{"formula": "monoclinic Lu2Sc4WN8", "sg": "Cm", "case": "temperature: 1600", "xc": "PET-MAD", "thermal expansion anisotropy (α_max − α_min along the cell axes) from 300 K to 1600 K in MD with a universal potential [×10⁻⁶ K⁻¹]": 0.6}
{"formula": "spinel MnCr2O4", "xc": "r2SCAN+U", "modulus of rigidity [GPa]": 71, "modulus of elasticity in tension [GPa]": 189}